First-principles data

* YNiSiN, (100) surface slab, about 7 Å thick, orientation given in the ordered crystal's axes, with cobalt in place of the outermost nickel: DFT-HSE06 theoretical bandgap energy 0.00 eV
* Mg8Rh2Au [C2/m, No. 12]: DFT-HSE06 theoretical bandgap energy 0.00 eV
* (100) YB surface [Cmcm, No. 63], t_film = 8.8 Å: DFT (LDA) theoretical bandgap energy 0.00 eV
* (11-20) RbIrTe2 surface [R-3m, No. 166], t_film = 6.2 Å: SCAN theoretical bandgap energy 0.00 eV
* (100) NaCa3Bi2H surface [Immm, No. 71], t_film = 6.9 Å: HISS+SOC theoretical bandgap energy 0.00 eV
* Ag3Cu7 [Pmmm]: WC theoretical bandgap energy 0.00 eV
* (10-11) Nb6Cr7 surface [R-3m, No. 166], t_film = 4.2 Å: DFT-PBEsol theoretical bandgap energy 0.00 eV
* Zr4C2TeSe [P-6m2, No. 187]: HSEsol theoretical bandgap energy 0.00 eV
* Mn2ZnC [R-3m], (11-20) surface, 4.2 Å film: DFT-HSE06 theoretical bandgap energy 0.00 eV
* (001) Au2Cu13 surface [P-1, No. 2], t_film = 11.0 Å: DFT-HSE06 theoretical bandgap energy 0.00 eV
* BaRuV2O8 [P-3m1], (10-10) surface, 14.3 Å film: DFT-PBEsol theoretical bandgap energy 0.00 eV
* V4CuTe8 [F-43m, No. 216]: DFT-PBEsol theoretical bandgap energy 0.00 eV
* LaYMg4Cd2 [P4/mmm, No. 123]: DFT-PBEsol theoretical bandgap energy 0.00 eV
* (110) VIr2Zn surface [P4/mmm, No. 123], t_film = 9.9 Å: DFT-HSE06 theoretical bandgap energy 0.00 eV
* (110) MgAg2Cu surface [Fm-3m, No. 225], t_film = 8.9 Å: HSE12s theoretical bandgap energy 0.00 eV
* (010) RbSb surface [P2_1/c, No. 14], t_film = 14.3 Å: DFT-r2SCAN theoretical bandgap energy 0.00 eV; vs measured: bulk RbSb (P212121): band gap = 0.88 eV